{"formula": "tetragonal polymorph of HfO2 (P42/nmc) with 6.25% of its cation sites taken by La and 6.25% by Ta", "case": "coherent with the (001) plane of the polar phase at -2% biaxial strain, in its own most stable orientation, one SQS supercell (Hf28La2Ta2O64)", "xc": "HSE06 on r²SCAN+rVV10 geometries", "remark": "not checked against measurements; the tetragonal cell is distorted, and is tetragonal only on average", "calculated energy gap (counting any defect levels) [eV]": 5.56}
{"formula": "pristine (110) surface of rutile TiO2", "case": "ordered monolayer of the phosphonic acid C11H25O4P (R-PO(OH)2 → RPO3H* + H*, R = 11-hydroxyundecyl, H* on a surface anion), molecular coverage 2.61 nm⁻², 1 per periodic cell", "xc": "rev-vdW-DF2", "remark": "this kind of calculation missed its lab check; sensitive to the slab's thickness", "adlayer thickness from the outermost atom of the uncoated surface to that of the adsorbates, disregarding hydrogen [Å]": 8.9}
{"formula": "glassy As2Se3", "case": "reaction Se-Se + H2O → Se-OH + H-Se of one molecule with one Se-Se bond, at one 2.36 Å bond picked for a low transition state, with the attacked Se bonded to 1 Se and 1 As, and the leaving Se to 1 Se and 1 As at an angle of 99° to the bond, in the product", "xc": "r²SCAN+rVV10", "remark": "a learned potential made the glass", "interatomic distance between the attacked and leaving selenium atoms [Å]": 3.10, "d(Se–O) between the attacked atom and the O from the molecule [Å]": 1.82, "d(O_molecule–H_transferred) [Å]": 2.47, "interatomic distance between the departing Se and the migrating H [Å]": 1.48}
{"formula": "aqueous oxidation of the Si-As bond of SiH2(OH)-AsH2 (a cluster model of arsenic-doped silicon) by peracetic acid with HF", "case": "stepwise oxidation mechanism, with 3 additional explicit waters, etchant as a preformed complex at 1 M", "xc": "ωB97M-V/SMD//B3LYP-D4", "remark": "this method missed its lab check", "electronic energy of the pre-reaction complex with respect to the separated reactants [kJ/mol]": -35.9, "electronic energy of the first transition structure (Si–O formation accompanied by H transfer) measured from the reactants at infinite separation [kJ/mol]": 13.0, "ΔEel(separated reactants → intermediate adduct) [kJ/mol]": 7.4, "electronic energy of the second transition state relative to the separated reactants (As-O forms, Si-As breaks, O-O breaks and 2 H transfers) [kJ/mol]": 30.0, "product complex (PC) electronic energy relative to infinitely separated reactants [kJ/mol]": -446.3}
{"formula": "α-cristobalite SiO2(101) with a single-silanol density of 4.9 nm⁻²", "case": "band of the O-H stretch of OH bonded to Ge (one mode per cell) at the reacting site after the step Ge-O-H* + HfCl4 → Ge-O-HfCl3* + HCl (earlier: GeCl4 binds at O-H and loses Cl as HCl, then H2O replaces the grafted group's Cl with OH, releasing HCl (three times)), supercell cross-section 1.6 nm²", "xc": "r²SCAN+rVV10", "remark": "such values missed their lab check in r2SCAN+rVV10; the product may have lower forms", "harmonic vibrational frequency [1/cm]": 3757, "anharmonic vibrational frequency in the Morse approximation [1/cm]": 3570, "vibrational wavenumber in the harmonic approximation with hydrogen exchanged for deuterium [1/cm]": 2736}
{"formula": "cubic Y2O3", "case": "complex formed by a silicon-for-yttrium substitution and a germanium-for-yttrium substitution (SiY–GeY), charge +1, spin 1/2, on the Y site with 6 O at a mean 2.28 Å and the Y site with 6 O at a mean 2.28 Å, about C1 symmetry, nucleus: O with 1 Ge at 1.82 Å and 2 Y at 2.24 to 2.30 Å, 1.82 Å from the atom with the most spin", "xc": "HSE06", "remark": "this charge is never the stable one", "l = 1 component of the spin population in the atom's PAW sphere [electrons]": 0.074}
{"formula": "one V atom on free-standing monolayer 1H-WS2 with two neighbouring empty S columns", "case": "where it lands, in a periodic sheet of 77 atoms", "xc": "r²SCAN+rVV10", "highest occupied eigenvalue aligned to the electrostatic vacuum potential on the atom's side [eV]": -5.15, "LUMO energy relative to the vacuum level on the atom's side [eV]": -4.55}
{"formula": "a single Cu adatom on Pt(111) with a quarter monolayer of O", "xc": "RPBE", "remark": "not checked against measurements; the added element's arrangement is assumed", "surface migration energy by the hopping mechanism, easiest direction [eV]": 0.260}
{"formula": "Mo", "sg": "Im-3m", "case": "Mn-N pair (Mn on Mo's site and interstitial N), 108-site supercell, 2.16 Å apart, sharing 4 host neighbours, N beside 5 Mo", "xc": "r²SCAN", "remark": "the functionals find different magnetic states; this functional magnetizes the host in some of these cells, perhaps spuriously", "local magnetic moment on Mn [Bohr magnetons]": 3.52, "local magnetic moment on N [Bohr magnetons]": 0.02}
{"formula": "pre-reaction complex of the gas-phase protolysis NbI5 + HN(CH3)2 → Nb(N(CH3)2)I4 + HI", "case": "spin multiplicity 1", "xc": "ωB97M-V//ωB97X-D3(BJ)", "remark": "not checked against measurements", "enthalpy relative to the separated reactants at 298 K [kJ/mol]": -104.0}
{"formula": "parallel-plate capacitor of wurtzite-type AlN(0001) with both Al(111) plates grounded", "case": "8 cation planes thick, fcc Al strained to fit the film, abrupt single-domain model, polarized from bottom to top, with one N vacancy in the layer of cation plane 6 from the bottom, one per 58 Å², neutral cell, planes counted from the interface that the polarization points away from", "xc": "r²SCAN+rVV10", "remark": "not checked against measurements; an electrode reconstructed", "average cation Bader charge in cation layer 7 [e]": 2.39, "average cation Bader charge in cation layer 8 [e]": 2.04}
{"formula": "inverse spinel Zn2SnO4", "sg": "P4_122, No. 91", "case": "zirconium-for-zinc substitution (ZrZn), 4a site, 6-fold coordinated by O, average neighbour distance 2.13 Å, at the chemical potentials giving the lowest formation energy, μ_Zr = -5.63 eV and μ_Zn = -0.48 eV referenced to the elements", "xc": "r²SCAN with HSE06 band edges", "remark": "not checked against measurements", "defect formation energy ΔHD,q (q = +2, EF = EV) [eV]": -4.32, "energy of defect formation with the Fermi level at the gap centre [eV]": -1.05}